Calculated properties

At the optB88-vdW//rev-vdW-DF2 level, CH₃NH₂(ads) → CH₂NH₂(ads) + H(ads) on the Ru(0001) surface (remark: not checked against measurements) shows a reaction energy with each species adsorbed separately of -0.06 eV.

According to optB88-vdW//r²SCAN+rVV10, the reaction Ru(chd)(CO)3 → Ru(chd)(CO)2* + CO* (Ru(chd)(CO)3 = tricarbonyl(1,3-cyclohexadiene)ruthenium) on bare (110) face of molybdenum (1.12 nm² cell) (remark: not checked against measurements) has a reaction energy before product desorption, relative to the separated reactants of -4.92 eV.